DFT results

According to rev-vdW-DF2//r2SCAN+rVV10, the reaction Si-H* + SiH2(NEt2)2 → Si-SiH2(NEt2)* + HNEt2 (ligand exchange on a hydrogen-ended surface) on Si<sub>0.5</sub>Ge<sub>0.5</sub>(100)(2×1)-H with all dimer atoms singly H-terminated (cell cross-section 1.22 nm² parallel to the surface) (remark: not checked against measurements; a higher saddle may lie on the way; a lower path may exist; one random arrangement of the alloy; the by-product is still bonded; the saddle covers only part of the step) has an E<sub>a</sub>,rev (from adsorbed products) of 0.36 eV.